Calculated properties

[HSE06 ΔSCF on r2SCAN+rVV10 geometries] Si(100)-(2×1) slab with one OH at the same end of every dimer in a row and one H at the opposite end, S atom (in a molecule with no bond to the surface; bonded to 3 O and C; accepting an H bond from O) of intact adsorbed MeSO3H, coverage 0.85 per nm² (remark: its lab check passed, but had no case like this; the surface is metastable, as it has a lower form; at best metastable, as a reacted form is lower): S 2p3/2 core-level binding energy (CLBE, from the surface's pre-adsorption vacuum level, aligned to one measured peak) = 173.77 eV
[HSE06 ΔSCF] HfO₂/SiO₂ on (001) Si₀.₇₅Ge₀.₂₅ coherently strained to silicon, added S atom (bonded to 2 Si at 2.11 Å with an angle of 101°; 0.6 Å into the amorphous SiO2 from the Si0.75Ge0.25/SiO2 interface at the channel's lower face) at a Si dangling bond (backed by two Ge and one Si) with added S (charge -1; 0.2 Å into the Si0.75Ge0.25 from the Si0.75Ge0.25/SiO2 interface at the channel's lower face) in a stack (remark: atoms' shifts narrowly missed their lab check; one small model of the interface; the alloy is an ordered stand-in): S 2p3/2 core-level energy below the Si₀.₇₅Ge₀.₂₅ valence band maximum, with one-point calibration to experiment = 161.56 eV
[r2SCAN ΔSCF on r2SCAN+rVV10 geometries] clean (100) surface of germanium with p(2×2) ordering of buckled dimers, S atom (bonded to H and C, and to Ge of the surface) of intact adsorbed BuSH, coverage 0.78 per nm² (remark: its lab check passed, but had no case like this; less sure, as electrons probably drifted into a level that the hole pulls down): S 2p3/2 core-level binding energy (CLBE, from the surface's pre-adsorption vacuum level, aligned to one measured peak) = 168.98 eV
[PBEsol ΔSCF on r2SCAN+rVV10 geometries] surface-fluorinated (-111)-oriented monoclinic HfO₂ (fluorine areal density 18.3 nm⁻²), S atom (bonded to H and C, and to Hf of the surface) of intact adsorbed MeSH, coverage 0.76 per nm² (remark: its lab check passed, but had no case like this; the surface is metastable, as it has a lower form; a bond of the surface opens): S 2p3/2 core-level binding energy (CLBE, from the surface's pre-adsorption vacuum level, aligned to one measured peak) = 170.00 eV